formula, space group, theory, shear modulus of elasticity [GPa], elastic modulus [GPa], Poisson ratio, crystal density [g/cm^3], bulk modulus [GPa], elastic anisotropy (universal index)
Ba2Mg16In, "R3m, no. 160", r2SCAN, 25.1, 60.2, 0.20, 2.57, 33.2, 0.07
YWN2, "Pnma, no. 62", r2SCAN, 160, 393, 0.23, 10.4, 242, 0.17
Y6PtTe3S2, "C2/m, no. 12", r²SCAN+rVV10, 42.0, 104, 0.24, 6.30, 66.6, 0.75
Ba4Ir3Ag, "Pm, no. 6", r2SCAN, 17.0, 45.1, 0.33, 8.28, 41.5, 0.69
BiAuF8, "P2_1/m, no. 11", r²SCAN+rVV10, 15.0, 40.0, 0.33, 6.62, 38.3, 0.36
CoNiAl2, P4/mmm, r2SCAN, 105, 263, 0.25, 6.14, 178, 0.82
Sc2HfIr2, "P-3m1, no. 164", r2SCAN, 56.2, 149, 0.33, 11, 143, 0.61
AgS2, "Cc, no. 9", r2SCAN, 11.1, 30.0, 0.35, 4.39, 31.5, 1.6
Co4Ga3Sn, "R-3m, no. 166", r2SCAN, 73.9, 193, 0.31, 9.29, 164, 0.30
Zr6CuO, P-1, r2SCAN, 54.1, 140, 0.30, 6.77, 114, 0.40
ordered Mg0.5Cd0.5S, "Cm, no. 8", r2SCAN, 19.0, 51.5, 0.36, 3.48, 59.9, 1.3
Sr6As3N, "P2_1/c, no. 14", r²SCAN+rVV10, 20.7, 53.5, 0.29, 4.18, 42.3, 0.47
GdScS3, "Pnma, no. 62", r2SCAN, 38.7, 100, 0.29, 4.60, 78.4, 0.51
YScMg14, P4/mmm, r2SCAN, 27.1, 66.7, 0.23, 2.12, 41.4, 1.7
ScCoSn, "Pnma, no. 62", r2SCAN, 51.6, 130, 0.26, 6.65, 87.4, 0.17
C12H14Cu3N16O6, P-1, r²SCAN+rVV10, 8.5, 21.9, 0.28, 2.10, 15.4, 2.9